{"compound": "Sr-Cu-Ga compound Sr2Cu3Ga2", "space_group": "C2/m", "method": "r2SCAN", "electric field gradient (EFG) V_zz at strontium nuclei [×10²¹ V/m²]": -7.99, "strontium electric field gradient (EFG) asymmetry parameter": 0.96, "modulus of the strontium nuclear quadrupole coupling e²Qq/h [MHz]": 59.0, "position of the highest-frequency peak in the strontium NQR spectrum [MHz]": 9.05, "electric field gradient (EFG) V_zz at gallium nuclei [×10²¹ V/m²]": -3.00, "gallium electric field gradient (EFG) asymmetry parameter": 0.58}
{"compound": "Fe-Co compound FeCo7", "space_group": "P4/mmm", "method": "r2SCAN", "volume-normalized absorption cross section of a small nanosphere in water (400–700 nm) [μm²/μm³]": 15, "volume-normalized absorption cross section of a small nanosphere in water (700–1350 nm) [μm²/μm³]": 4.3}